DFT results

The hydrogen–arsenic complex (H_i–As_Si) in 4H-silicon carbide (at the h site of Si, total magnetic moment 0 μ_B for q = +2 and 1 μ_B for q = +1, metastable configuration for q = +1) was studied in HISS (remark: one charge is never the lowest (negative U); the pair isn't bound at some charges; one vibration describes it poorly; from an extrapolated curve; such barriers missed their lab check, and real ones can be far lower), where its Eb,n (classical, CC diagram, q = +2 before capture) equals 0.03 eV, its ΔEb for e⁻ capture (Marcus), initial charge state +2 equals 0.11 eV and its hole capture barrier from Marcus theory (initial charge state +1) equals 0.00 eV.
The carbon–tin complex (C_i–Sn_Si) in silicon (Si) (total magnetization (μB): 1 for q = +1, 0 for q = 0) was studied in r2SCAN (remark: from an extrapolated curve; such barriers missed their lab check, and real ones can be far lower), where its Eb,n (classical, CC diagram, q = +1 before capture) equals 0.91 eV and its hole capture barrier Eb (classical, CCD, initial charge state q = 0) equals 0.01 eV.